SrCu2Ge2 [I4/mmm, #139], (102) surface plane by DFT (r2SCAN) → work function 3.24 eV
hcp Y, (0001) surface plane by DFT (r2SCAN) → work function 3.53 eV [lab value: Y (hcp, P63/mmc): work function 3.1 eV (polycrystal)]